FeMg11GdSi11O36 (space group P1, #1) by r²SCAN → enthalpy of formation -2.77 eV atom⁻¹
Ca7H12F2 (space group C2/m, #12) by r²SCAN → G 36 GPa, E 87 GPa
Na2Nb4O5Cl2 (space group I4/mmm) by r²SCAN → bulk modulus 86 GPa
Al4Zn7Cd3Se15 (space group Cm, #8) by r²SCAN → mass density 4.94 g/cm³, decomposition energy ΔEd (compound minus competing phases) 38 meV/atom, cohesive energy per atom 3.11 eV atom⁻¹